crystal & space group & method & remark & result \\
\hline
BaSrIrNiO$_{6}$ & F$\bar{4}$3m, #216 & HSE06 & doubtful: the cell and its end members may not have kept one structure & energy of mixing from Ba2IrNiO6 and Sr2IrNiO6 in the Fm-3m structure 5.610 meV/atom \\
chalcopyrite magnesium silicon arsenide & - & r²SCAN & - & lowest optical phonon at the zone centre (negative if imaginary) 85.97 cm⁻¹; mean lattice thermal conductivity at 300 K 21.48 W/(m K); lattice thermal conductivity across the c axis at 300 K 21.36 W/(m K); lattice thermal conductivity along the c axis at 300 K 21.72 W/(m K); mean lattice thermal conductivity at 300 K with a single isotope of each element 21.73 W/(m K) \\
Ba2In & I4/mcm & HSE06 & - & lowest optical phonon at the zone centre (negative if imaginary) -34.83 cm⁻¹ \\
bismuth oxysulfide (Bi$_{2}$O$_{2}$S) & P$\bar{3}$m1, #164 & r²SCAN & - & lattice constant a 3.965 Å; lattice constant c 6.800 Å; density 8.646 g/cm³; mean distance to the nearest neighbour 2.458 Å \\